optB86b-vdW on r2SCAN geometries gives Nb migration by the vacancy mechanism in TiB2 [P6/mmm] (on Ti's site, paired with a vacancy of Ti, rich limits set by the pure elements or spontaneous vacancies, ignoring other compounds) (remark: the same calculation in r2SCAN missed its lab check; may not be converged with the cell's size; diffusion in real samples may be far faster) an activation energy for diffusion including vacancy formation in the titanium-rich limit of 12.22 eV and an activation energy for diffusion including vacancy formation in the boron-rich limit of 8.93 eV.

PBEsol on r2SCAN geometries gives hafnium diffusion by exchange with a vacancy in WC (tungsten carbide) [P-6m2, no. 187] (W-substitutional, in a pair with V_W, rich limits at Δμi = 0 or zero vacancy formation energy, whichever is reached first, without other compounds) (remark: the same calculation in r2SCAN missed its lab check; may not be converged with the cell's size; diffusion in real samples may be far faster) an activation energy for diffusion including vacancy formation in the tungsten-rich limit of 10.20 eV and an activation energy for diffusion including vacancy formation in the carbon-rich limit of 9.71 eV.

optB86b-vdW on r2SCAN geometries predicts that germanium diffusion by exchange with a vacancy in NbC (niobium carbide) [Fm-3m, no. 225] (Nb-substitutional, in a pair with V_Nb, rich limits at Δμi = 0 or zero vacancy formation energy, whichever is reached first, without other compounds) (remark: the same calculation in r2SCAN missed its lab check; diffusion in real samples may be far faster) has an activation energy for diffusion including vacancy formation in the niobium-rich limit of 7.84 eV and an activation energy for diffusion including vacancy formation in the carbon-rich limit of 7.71 eV.

r2SCAN meta-GGA gives indium diffusion by exchange with a vacancy in intermetallic ScAl [Pm-3m, no. 221] (Al-substitutional, in a pair with V_Al, rich limits at Δμi = 0 or zero vacancy formation energy, whichever is reached first, without other compounds) (remark: this method missed its lab check; an upper bound; diffusion in real samples may be far faster) an activation energy for diffusion including vacancy formation in the scandium-rich limit of 3.12 eV and an activation energy for diffusion including vacancy formation in the aluminum-rich limit of 4.11 eV.

optB86b-vdW on r2SCAN geometries gives beryllium diffusion by exchange with a vacancy in Au [Fm-3m, no. 225] (substituting for Au, as a complex with a vacant Au site) (remark: the same calculation in r2SCAN missed its lab check on differences between solutes) a Q with thermal equilibrium vacancies of 0.63 eV and an activation energy for diffusion with a frozen-in vacancy concentration of 0.02 eV.

r2SCAN meta-GGA predicts that Be migration by the vacancy mechanism in TiAl3 [I4/mmm] (on Al's site, paired with a vacancy of Al, rich limits set by the pure elements or spontaneous vacancies, ignoring other compounds) (remark: this method missed its lab check; diffusion in real samples may be far faster) has an activation energy for diffusion including vacancy formation in the titanium-rich limit of 3.11 eV and an activation energy for diffusion including vacancy formation in the aluminum-rich limit of 3.69 eV.

PBEsol on r2SCAN geometries gives cadmium diffusion by exchange with a vacancy in intermetallic NiAl [Pm-3m, no. 221] (Al-substitutional, in a pair with V_Al, rich limits at Δμi = 0 or zero vacancy formation energy, whichever is reached first, without other compounds) (remark: the same calculation in r2SCAN missed its lab check; an upper bound; diffusion in real samples may be far faster) an activation energy for diffusion including vacancy formation in the nickel-rich limit of 2.77 eV and an activation energy for diffusion including vacancy formation in the aluminum-rich limit of 3.88 eV.

PBEsol on r2SCAN geometries gives iron diffusion by exchange with a vacancy in intermetallic Ru2Al3 [I4/mmm, no. 139] (Ru-substitutional, in a pair with V_Ru, rich limits at Δμi = 0 or zero vacancy formation energy, whichever is reached first, without other compounds) (remark: the same calculation in r2SCAN missed its lab check; an upper bound; diffusion in real samples may be far faster) an activation energy for diffusion including vacancy formation in the ruthenium-rich limit of 5.37 eV and an activation energy for diffusion including vacancy formation in the aluminum-rich limit of 3.69 eV.